Calculated properties

Q: What does PBEsol give for a (11-20)-oriented surface of rhombohedral LaP2Y [R-3m] (10.2 Å film)?
A: The near-Fermi-level density of states (DOS, window half-width ≈ 0.2 eV) is 0.346 states/eV per atom.